{"formula": "Hg₅TeSe₄", "sg": "I4̄", "xc": "r2SCAN+rVV10", "incompressibility [GPa]": 50}
{"formula": "Gd₂W₄O₁₅", "sg": "P1̄", "xc": "r2SCAN+U+rVV10", "incompressibility [GPa]": 77}